Calculated properties

SevenNet-0 (machine-learned potential) gives Na2Co2CaBa3N2 in #69 (remark: doubtful: the cell and its end members may not have kept one structure) an energy of mixing ΔE_mix (reference states: Ba2CoNaN and Ca2CoNaN, both in space group P4/mmm) of 23.15 meV per atom.
DFT (PBEsol) gives NaCoCaBaN in #74 (remark: doubtful: the cell and its end members may not have kept one structure) an energy of mixing ΔE_mix (reference states: Ba2CoNaN and Ca2CoNaN, both in space group P4/mmm) of 45.73 meV per atom.